- *CH3CH + *O → *CH2CH + *OH on Co(0001): harmonic transition-state theory on optB88-vdW//rev-vdW-DF2 (remark: the same calculation in rev-vdW-DF2 missed its lab check on barriers) log10 of the site-normalized forward rate constant in s⁻¹ at unit coverages, 200 °C 0.4, log10 of the site-normalized forward rate constant in s⁻¹ at unit coverages, 300 °C 2.5, log10 of the site-normalized forward rate constant in s⁻¹ at unit coverages, 400 °C 4.0, log10 kb (s⁻¹ per site, unit coverages) at 300 °C 4.4
- interstitial O in amorphous In-Ga-Zn oxide (In:Ga:Zn = 4:1:1), at a site where it rests at charge 0 as a peroxide ion, with O bonded to In at 2.10 Å, In at 2.37 Å, and O bonded to In at 2.23 Å, In at 2.28 Å, Fermi level at the conduction band minimum, against ½O2: HISS (remark: a learned potential made the glass; not checked against measurements, and a related check on crystals missed; a single hole may be bound too weakly; one site in one model; a lower form of another sort isn't counted) energy of formation for charge state -1 -0.32 eV